## aqueous-phase association [TaF₄(OH)(H₂O)] + HF ⇌ [TaF₅(H₂O)₂]
r2SCAN-D4/SMD//B3LYP-D4 with no outer waters results
remark: not checked against measurements, and ωB97M-V/SMD's mean absolute error on binding constants is 8.1 log units
log10 of the equilibrium constant at 25 °C: 2.1

## aqueous ligand exchange reaction [Sn(OH)₆]²⁻ + HF → [SnF(OH)₅]²⁻ + H₂O
r2SCAN-D4/SMD//B3LYP-D4 with no outer waters results
remark: not checked against measurements, and ωB97M-V/SMD's mean absolute error on binding constants is 8.1 log units
log10 of the equilibrium constant at 25 °C: 11.5

## reaction [TiO(OH)₄]²⁻ + C₂H₂O₄ ⇌ [TiO(C₂O₄)(OH)₂]²⁻ + 2 H₂O in aqueous solution, ligand, in any protonation state: oxalate
LC-ωPBE-D3(BJ)/SMD//B3LYP-D4 with no outer waters results
remark: not checked against measurements, and ωB97M-V/SMD's mean absolute error on binding constants is 8.1 log units
log10 of the equilibrium constant at 25 °C: 28.8

## [TaO(OH)₃(H₂O)₂](aq) + C₇H₆O₂(aq) = [Ta(C₇H₅O₂)(OH)₄(H₂O)](aq) + H₂O, ligand, in any protonation state: benzoate
ωB97M-V/SMD//B3LYP-D4 with no outer waters results
remark: not checked against measurements, and ωB97M-V/SMD's mean absolute error on binding constants is 8.1 log units
log10 of the equilibrium constant at 25 °C: 4.8
standard Gibbs energy of reaction at 25 °C: -27.3 kJ/mol

## formation of [TiO(NH₃)(H₂O)₄]²⁺ from [TiO(H₂O)₅]²⁺ and NH₃ in aqueous solution with release of H₂O
LC-ωPBE-D3(BJ)/SMD//B3LYP-D4 with no outer waters results
remark: not checked against measurements, and ωB97M-V/SMD's mean absolute error on binding constants is 8.1 log units
log10 of the equilibrium constant at 25 °C: 6.2

## aqueous-phase association [MoO(OH)₃(H₂O)] + NH₃ ⇌ [MoO(NH₃)(OH)₃(H₂O)]
ωB97M-V/SMD//B3LYP-D4 with no outer waters results
remark: not checked against measurements, and ωB97M-V/SMD's mean absolute error on binding constants is 8.1 log units
log10 of the equilibrium constant at 25 °C: 3.9
standard Gibbs energy of reaction at 25 °C: -22.0 kJ/mol

## the aqueous equilibrium [Si(C2H3O2)(OH)4]⁻ + C2H4O2 ⇌ [Si(C2H3O2)2(OH)3]⁻ + H2O, ligand, in any protonation state: acetate
DLPNO-CCSD(T)/CBS//B3LYP-D4 plus ωB97M-V/SMD solvation with no outer waters results
remark: not checked against measurements, and ωB97M-V/SMD's mean absolute error on binding constants is 8.1 log units
log10 of the equilibrium constant at 25 °C: 1.2

## aqueous ligand exchange reaction [SiO(H₂SiO₄)(OH)₂]²⁻ + H₄SiO₄ → [SiO(H₂SiO₄)(H₃SiO₄)(OH)]²⁻ + H₂O, ligand, in any protonation state: silicate
DLPNO-CCSD(T)/CBS//B3LYP-D4 plus ωB97M-V/SMD solvation with no outer waters results
remark: not checked against measurements, and ωB97M-V/SMD's mean absolute error on binding constants is 8.1 log units
log10 of the equilibrium constant at 25 °C: 6.9

## [PtCl(OH)₅]²⁻ + H⁺ + Cl⁻ ⇌ [PtCl₂(OH)₄]²⁻ + H₂O in water
ωB97M-V/SMD//B3LYP-D4 with 12 explicit outer waters results
remark: not checked against measurements, and ωB97M-V/SMD's mean absolute error on binding constants is 1.8 log units
log10 of the equilibrium constant at 25 °C: 5.5
standard Gibbs energy of reaction at 25 °C: -31.2 kJ/mol

## [As(OH)₃](aq) + H₄SiO₄(aq) = [As(H₃SiO₄)(OH)₂](aq) + H₂O, ligand, in any protonation state: silicate
r2SCAN-D4/SMD//B3LYP-D4 with 12 explicit outer waters results
remark: not checked against measurements, and ωB97M-V/SMD's mean absolute error on binding constants is 1.8 log units; a structure keeps a stray imaginary mode
log10 of the equilibrium constant at 25 °C: -0.2

## reaction [TiOCl₂(H₂O)₃] + Cl⁻ + H⁺ ⇌ [TiCl₃(OH)(H₂O)₂] + H₂O in aqueous solution
r2SCAN-D4/SMD//B3LYP-D4 with 12 explicit outer waters results
remark: not checked against measurements, and ωB97M-V/SMD's mean absolute error on binding constants is 1.8 log units
log10 of the equilibrium constant at 25 °C: -3.3

## the aqueous equilibrium [WO3(OH)]⁻ + C3H4O4 ⇌ [WO2(C3H2O4)(OH)(H2O)]⁻, ligand, in any protonation state: malonate
PBE0-D3(BJ)/SMD//B3LYP-D4 with 12 explicit outer waters results
remark: not checked against measurements, and ωB97M-V/SMD's mean absolute error on binding constants is 1.8 log units
log10 of the equilibrium constant at 25 °C: 3.3

## [HfF₃(OH)(H₂O)₂](aq) + HF(aq) = [HfF₄(H₂O)₂](aq) + H₂O
ωB97M-V/SMD//B3LYP-D4 with 12 explicit outer waters results
remark: not checked against measurements, and ωB97M-V/SMD's mean absolute error on binding constants is 1.8 log units
log10 of the equilibrium constant at 25 °C: 4.4
standard Gibbs energy of reaction at 25 °C: -25.3 kJ/mol

## [TaO(OH)₃(H₂O)₂](aq) + C₆H₆O(aq) = [Ta(C₆H₅O)(OH)₄(H₂O)](aq) + H₂O, ligand, in any protonation state: phenolate
r2SCAN-D4/SMD//B3LYP-D4 with 12 explicit outer waters results
remark: not checked against measurements, and ωB97M-V/SMD's mean absolute error on binding constants is 1.8 log units
log10 of the equilibrium constant at 25 °C: 2.7

## the aqueous equilibrium [WO(O2)(OH)2(H2O)2] + H2O2 ⇌ [WO(O2)2(H2O)2] + 2 H2O, ligand, in any protonation state: peroxide
DLPNO-CCSD(T)/CBS//B3LYP-D4 plus ωB97M-V/SMD solvation with no outer waters results
remark: not checked against measurements, and ωB97M-V/SMD's mean absolute error on binding constants is 8.1 log units
log10 of the equilibrium constant at 25 °C: 4.8

## aqueous ligand substitution [NbO(OH)₄(H₂O)]⁻ + HF → [NbOF(OH)₃(H₂O)]⁻ + H₂O
r2SCAN-D4/SMD//B3LYP-D4 with 12 explicit outer waters results
remark: not checked against measurements, and ωB97M-V/SMD's mean absolute error on binding constants is 1.8 log units
log10 of the equilibrium constant at 25 °C: 3.7

## [MoO₂(OH)₂(H₂O)](aq) + C₉H₇NO(aq) = [MoO₂(C₉H₆NO)(OH)(H₂O)](aq) + H₂O, ligand, in any protonation state: 8-hydroxyquinolinate
PBE0-D3(BJ)/SMD//B3LYP-D4 with no outer waters results
remark: not checked against measurements, and ωB97M-V/SMD's mean absolute error on binding constants is 8.1 log units
log10 of the equilibrium constant at 25 °C: 5.9

## the aqueous equilibrium [WO(OH)3(H2O)2] + HF ⇌ [WOF(OH)2(H2O)2] + H2O
PBE0-D3(BJ)/SMD//B3LYP-D4 with no outer waters results
remark: not checked against measurements, and ωB97M-V/SMD's mean absolute error on binding constants is 8.1 log units
log10 of the equilibrium constant at 25 °C: 7.5

## reaction [ZrCl₃(OH)(H₂O)₂] + Cl⁻ + H⁺ ⇌ [ZrCl₄(H₂O)₂] + H₂O in aqueous solution
ωB97M-V/C-PCM//B3LYP-D4 with no outer waters and a literature proton hydration energy results
remark: not checked against measurements, and ωB97M-V/SMD's mean absolute error on binding constants is 8.1 log units
log10 of the equilibrium constant at 25 °C: -4.5

## aqueous equilibrium [VOF(OH)2] + HF + H2O ⇌ [VOF2(OH)(H2O)2]
PBE0-D3(BJ)/SMD//B3LYP-D4 with no outer waters results
remark: not checked against measurements, and ωB97M-V/SMD's mean absolute error on binding constants is 8.1 log units
log10 of the equilibrium constant at 25 °C: 0.3

## aqueous-phase association [RuO₂F₂(H₂O)] + HF ⇌ [RuOF₃(OH)(H₂O)]
ωB97M-V/C-PCM//B3LYP-D4 with no outer waters results
remark: not checked against measurements, and ωB97M-V/SMD's mean absolute error on binding constants is 8.1 log units
log10 of the equilibrium constant at 25 °C: -5.2

## the aqueous equilibrium [MoOF2(OH)2]⁻ + HF ⇌ [MoOF3(OH)(H2O)]⁻
r2SCAN-D4/SMD//B3LYP-D4 with no outer waters results
remark: not checked against measurements, and ωB97M-V/SMD's mean absolute error on binding constants is 8.1 log units
log10 of the equilibrium constant at 25 °C: 6.3

## the aqueous equilibrium [Sb(HO2)2(OH)4]⁻ + H2O2 ⇌ [Sb(HO2)3(OH)3]⁻ + H2O, ligand, in any protonation state: peroxide
ωB97M-V/SMD//B3LYP-D4 with 12 explicit outer waters results
remark: not checked against measurements, and ωB97M-V/SMD's mean absolute error on binding constants is 1.8 log units
log10 of the equilibrium constant at 25 °C: -1.2
standard Gibbs energy of reaction at 25 °C: 6.7 kJ/mol

## the aqueous equilibrium [Ge(OH)5]⁻ + H4SiO4 ⇌ [Ge(H3SiO4)(OH)4]⁻ + H2O, ligand, in any protonation state: silicate
DLPNO-CCSD(T)/CBS//B3LYP-D4 plus ωB97M-V/SMD solvation with no outer waters results
remark: not checked against measurements, and ωB97M-V/SMD's mean absolute error on binding constants is 8.1 log units
log10 of the equilibrium constant at 25 °C: 2.8